| Compound | Symmetry | Case | Functional | Remark | Result |
|---|---|---|---|---|---|
| Ru(0001) covered by a quarter monolayer of hcp-hollow O in a (2×2) structure | - | band of the symmetric Ru-C stretch of CH3 bonded to three Ru (one mode per cell) at the reacting site after the step AlMe3 → AlMe2* + Me*, cell covering 1.0 square nanometres | PBEsol | not checked against measurements; the product may have lower forms | out-of-plane IR intensity per cell 0.2 km/mol |
| O<sub>3</sub> adsorbed on the MeCp-precovered Ir(211) surface (1.6 MeCp/nm²) | - | 1.82 nm² of surface per periodic cell | rev-vdW-DF2 | includes a transfer of charge that depends on the cell, and is probably overstated; an adsorbed state may be short-lived; only a state on top of the layer, and a chemisorbed one may have been missed; it may split as it lands | longest O–O bond in the adsorbed species 1.34 Å |
| ZnTe | - | V<sub>Zn</sub>, lowest formation energy configuration for each q | HSEsol | not checked against measurements | relaxation volume ΔV<sub>rel</sub> of the -2 charge state, Fermi energy at the valence band edge -19.4 Å3; trace of the relaxation volume tensor for q = -2, E<sub>F</sub> at the CBM -51.8 Å3; strain derivative of the defect formation energy, dE_f/dε, for biaxial tension in the (001) plane, q = -2, E<sub>F</sub> at the VBM 57 meV/%; ∂E<sub>form</sub>/∂ε for [110] uniaxial loading with free lateral relaxation, tensile strain positive, charge -2, Fermi energy at the VBM 28 meV/% |
| ZnSe | - | Ge<sub>Zn</sub>, net charge +2 per defect, number density 1 x 10^20/cm^3, scattering by free charge carriers excluded | r²SCAN + T-matrix and Boltzmann transport | this method missed its lab check on dopants that give free carriers; the defect's scattering is probably a little low; the change in the bonds probably reaches beyond the atoms calculated | κ<sub>lat</sub> at 300 K with the defect modeled as a pure force-constant perturbation 14.6 W/(m·K) |
| free-standing ZrO<sub>2</sub> slab (parent phase: polar orthorhombic Pca21, orientation: (010), cation layers: 6) | - | 2 Gd_Zr (top cation layer) + 1 V_O per 2×1 cell, cell area 54 Å², clean slab, polar axis ∥ [001] | PBEsol on r²SCAN+rVV10 geometries | not checked against measurements | E<sub>sol</sub> vs. Gd<sub>2</sub>O<sub>3</sub> (bixbyite, consumed) and ZrO<sub>2</sub> (monoclinic, released) -0.051 eV per Gd; change in E<sub>vac</sub>(dopant side) − E<sub>vac</sub>(far side) due to doping -1.50 eV |
| the aqueous conversion of [WO(C2HO4)(C2O4)2(H2O)]⁻ (pentagonal bipyramidal, singlet, ligand bound by 5 carboxyl O, protonated at carboxyl O) to [WO2(C2HO4)(C2H2O4)(C2O4)]⁻ (octahedral, singlet, ligand bound by 4 carboxyl O, protonated at carboxyl O ×3) | - | balanced by liquid water; ligand, in any protonation state: oxalate | r²SCAN-D4/SMD//B3LYP-D4 with no outer waters | not checked against measurements | standard free energy change ΔG° at 25 °C 1.1 kJ/mol |
| Co_Mo–V_Te complex in free-standing monolayer 2H-MoTe<sub>2</sub> | - | - | r²SCAN+rVV10 | not checked against measurements | E<sub>b</sub> (> 0 is attractive) for neutral defects 1.52 eV |
| α-quartz SiO2(0001) with 9.7 F per nm², after adsorbing 0.7 HF per nm² | - | 1.44 nm² cell | r²SCAN+rVV10 | a rebuilt layer, which a real surface needn't reach; from a provisional projection | back-bond strength as mean ICOHP before modification, Si–O bonds that stay intact at surface Si bonding to 1 added F -9.11 eV; bond-averaged ICOHP for intact back bonds from surface Si with 1 added F to neighboring O, after modification -9.21 eV |
| MgO | - | Re<sub>Mg</sub>, μ<sub>tot</sub>(q = +1) = 2 μB, μ<sub>tot</sub>(q = 0) = 1 μB | DD-r²SCAN | such values missed their lab check | structural relaxation energy of the q = +1 state from the atomic positions of the q = 0 state 1.29 eV; S (q = +1, from the q = 0 geometry) 16; accepting-mode phonon energy ħΩ for charge state +1, along the +1/0 configuration coordinate 79 meV; structural relaxation energy of the q = 0 state from the atomic positions of the q = +1 state 1.27 eV; S (q = 0, from the q = +1 geometry) 16; accepting-mode phonon energy ħΩ for charge state 0, along the +1/0 configuration coordinate 77 meV |
| InP | - | Be<sub>In</sub>–P<sub>In</sub>, charge +1, Cs symmetry, local vibrational mode: the 5th highest of 14 found about its light atoms | r2SCAN | further local modes may be missing; the cell may be too small | fractional contribution of the defect's phosphorus atom to the kinetic energy of the mode 0.58; fraction of the mode's kinetic energy on one P atom 2.29 Å from the defect P atom 0.12; mode KE fraction on P at 2.27 Å from the defect P (maximum over 2 such atoms) 0.07; kinetic energy distribution (KED) fraction of the mode for P at 2.27 Å from the defect P (lower-share atom of 2) 0.07; fraction of the mode's kinetic energy on one P atom 2.28 Å from the defect P atom 0.06; vibration angle of the defect's P atom from a ⟨111⟩ direction 3 deg |
| WC | No. 187 | Ar bound to the C vacancy, Ar with 6 W and 8 C neighbors | r²SCAN+rVV10 on rescaled r²SCAN geometries | not checked against measurements; the small cell strains the interstitial, raising its energy | binding energy E<sub>b</sub> between the vacancy and the Ar interstitial (zero-point vibrations omitted, positive if binding is favourable) 8.00 eV; trapping energy of interstitial argon at the vacancy (positive if trapping is favourable, including r2SCAN zero-point energy) 8.00 eV |
| 4H-SiC | - | B<sub>C</sub>–S<sub>C</sub>, 4H stacking, defect charge -1, C site with 4×Si at 1.88 to 1.90 Å plus C site with 4×Si at 1.89 Å | r2SCAN | such values missed their lab check | initial-state C 1s core-level binding energy shift relative to the pristine crystal for an atom 6.2 Å from the defect center -0.42 eV; initial-state C 1s core-level binding energy shift relative to the pristine crystal for an atom 6.6 Å from the defect center -0.43 eV |
| TiSi2 | Fddd | free-standing 0.62 nm thick (010) film, with a the shortest axis and c the longest, 9 atomic layers, both faces Si-terminated and cut 0.72 Å above the next Ti layer, with 4.9 H atoms/nm² adsorbed in an ordered layer on the top face, 300 K, current along [100] | PBEsol on rescaled r²SCAN geometries | not checked against measurements | ballistic Landauer conductance per width 2.72 G₀/nm; ballistic conductance per unit area 0.343 ×10¹⁵ S/m²; ballistic G/A as a fraction of the bulk value 0.510; conductivity relative to bulk at the same constant relaxation time 0.270; ballistic conductance normalized to the clean-film value in the same crystallographic direction 0.682 |
| amorphous-state AlF<sub>3</sub> | - | reaction Al* + 3 F* + pyridine(g) → Al vacancy + AlF3(py)(g) (py = pyridine) at a top Al atom (originally bonded to 5 F), simulation cell with a 1.39 nm² cross-section parallel to the surface | HSE06-D3(BJ)//r²SCAN+rVV10 | not checked against measurements; one site of one small amorphous model | overall reaction energy per removed atom 1.99 eV |
| amorphous Ga-Zn-O with Ga:Zn = 5:1 | - | Ga atom (neighbours O at 1.82, 1.83 and 1.85 Å; H at 1.58 Å; nearest metal Ga at 3.07 Å; 1.58 Å from the defect) at an O vacancy holding one H (charge +1; as H on metal; the missing O was bonded to 3 Ga; nearest metals Ga at 1.9 Å, Ga at 2.0 Å, Ga at 2.1 Å, Ga at 3.0 Å and Ga at 3.5 Å) | r2SCAN | such values missed their lab check; a learned potential made the glass | gallium-71 quadrupolar coupling C_Q 8.5 MHz; asymmetry parameter of the nuclear quadrupole interaction 0.28 |
| cubic BAs | - | Bi<sub>B</sub>, lowest formation energy configuration for each q | HSE06 | not checked against measurements | change in defect formation energy at -1.5% volumetric strain under hydrostatic deformation, charge state 0 385 meV; change in defect formation energy at +1.5% volumetric strain under hydrostatic deformation, charge state 0 -376 meV; E<sub>f</sub>(ε) − E<sub>f</sub>(0) for charge state q = 0, biaxial strain ε = -2% in the (001) plane, most favorable orientation 759 meV; E<sub>f</sub>(ε) − E<sub>f</sub>(0) for charge state q = 0, biaxial strain ε = +2% in the (001) plane, most favorable orientation -789 meV; ΔE<sub>form</sub> (-1% strain, uniaxial stress ∥ [110], q = 0, most stable orientation) 158 meV; ΔE<sub>form</sub> (+1% strain, uniaxial stress ∥ [110], q = 0, most stable orientation) -226 meV |